Simulation summary

* Ba2BiPt4Sn3 (P-4m2): DFT (r2SCAN) ⟨V_Bader⟩(Ba) 25.7 Å^3, ⟨V_Bader⟩(Pt) 27.0 Å^3, ⟨V_Bader⟩(Sn) 21.5 Å^3, ⟨V_Bader⟩(Bi) 24.9 Å^3
* Cs3NaHg2F8 (P-3m1): r²SCAN shifted to the HSE06 gap RI (long-wavelength limit) 1.55, high-frequency dielectric constant ε_∞ 2.41, n at 589 nm 1.57, birefringence in the long-wavelength limit 0.054, Δn(589 nm) 0.059, Abbe number 45
* C25H30Cl2FeN6O8 (P1): r²SCAN+rVV10 mean net atomic charge of N from Bader analysis -1.28 e, mean net atomic charge of H from Bader analysis 0.08 e, mean net atomic charge of Fe from Bader analysis 1.32 e, mean net atomic charge of C from Bader analysis 0.23 e, mean net atomic charge of O from Bader analysis -1.06 e, mean net atomic charge of Cl from Bader analysis 3.29 e
* AgAsO6Rh (P-31c): DFT (r2SCAN) net magnetic moment μ 0.1 Bohr magnetons per atom
* AgAu5Pd6 (P2/m): DFT (r2SCAN) ρλ along the worst axis 13.6 ×10⁻¹⁶ Ω m²
* Sc3Pt2Ga3 (P-62m): DFT (r2SCAN) plasma energy 4.17 eV, root mean square (RMS) electron velocity on the Fermi surface 4.82 ×10⁵ m/s, ρ·λ 15.0 ×10⁻¹⁶ Ω m², plasma frequency along the direction where it is lowest 2.80 eV, Drude plasma energy (maximum over directions) 6.05 eV, ρλ product along the best axis 7.68 ×10⁻¹⁶ Ω m²
* InLaPdRh (P-3m1): DFT (r2SCAN) (remark: metallic, and in good metals electrons carry most of the heat) K/G 2.85, longitudinal elastic wave velocity (v_l) 3.66 km/s, shear wave velocity 1.79 km/s, v_m 2.01 km/s, θ_Debye 215 K, minimal lattice thermal conductivity (k_min) 0.52 W/(m K)
* ordered Sr0.5Ca0.5Pd2Ge (P-6m2): DFT (r2SCAN) heat of formation -0.7 eV/atom
* AgCa4Cu (C2/c): DFT (r2SCAN) plasma energy 3.09 eV, root mean square (RMS) electron velocity on the Fermi surface 4.02 ×10⁵ m/s, ρ·λ 22.7 ×10⁻¹⁶ Ω m², plasma frequency along the direction where it is lowest 2.70 eV, Drude plasma energy (maximum over directions) 3.52 eV, ρλ product along the best axis 18.2 ×10⁻¹⁶ Ω m²
* Zn2InAl (R-3m): DFT (r2SCAN) minimum zinc–aluminum bond distance d_min 2.66 angstrom, minimum zinc–indium bond distance d_min 2.88 angstrom
* C20H28MgNa2O26 (C2/m): r²SCAN+rVV10 K/G 3.12, longitudinal elastic wave velocity (v_l) 4.33 km/s, shear wave velocity 2.05 km/s, v_m 2.31 km/s, θ_Debye 328 K, minimal lattice thermal conductivity (k_min) 1.1 W/(m K)
* GaGe2Nb5 (I4/mcm): DFT (r2SCAN) heat of formation -0.5 eV/atom
* SrIrSi2 (Cmcm): DFT (r2SCAN) elastic stiffness constant C44 54.8 GPa, elastic stiffness constant C55 37.8 GPa, elastic stiffness constant C66 37.3 GPa
* C3N6SrTh (R3): DFT (r2SCAN) occupation n_2p per N atom 3.9, occupied N 2p band centre relative to the VBM -2.78 eV
* Ba3Bi2LaO9 (P-3m1): DFT (r2SCAN) plasma energy 1.86 eV, root mean square (RMS) electron velocity on the Fermi surface 4.07 ×10⁵ m/s, ρ·λ 62.4 ×10⁻¹⁶ Ω m², plasma frequency along the direction where it is lowest 1.06 eV, Drude plasma energy (maximum over directions) 2.15 eV, ρλ product along the best axis 49.4 ×10⁻¹⁶ Ω m²
* AuRh2Y4 (R-3m): DFT (r2SCAN) V/N 23 Å³ per atom